DFT results

Task: estimate the HSE06 on r²SCAN geometries result for a Ga atom (bonded to 5 O; 2.84 Å from the defect) at interstitial H (charge +1; as a hydroxyl; nearest metals Ga at 2.4 Å, Ga at 2.4 Å, Ga at 2.8 Å, Ga at 3.0 Å and Ga at 3.1 Å) in amorphous GaZnO_x (Ga/Zn = 5/1) (remark: such values missed their lab check; a learned potential made the glass).
Answer: ⁷¹Ga NMR quadrupolar coupling parameter C_Q 21.7 MHz

Task: estimate the LAK on r²SCAN geometries result for a Ga atom (bonded to 4 O; 3.17 Å from the defect) at an O vacancy (charge 0; the missing O was bonded to 2 Ga and 1 Zn; nearest metals Zn at 1.3 Å, Ga at 1.6 Å, Ga at 2.8 Å, Ga at 3.2 Å and Ga at 3.5 Å) in amorphous Ga-Zn oxide (Ga:Zn = 2:1) (remark: such values missed their lab check; a learned potential made the glass; includes a lasting rearrangement of the glass).
Answer: ⁷¹Ga NMR quadrupolar coupling parameter C_Q 19.9 MHz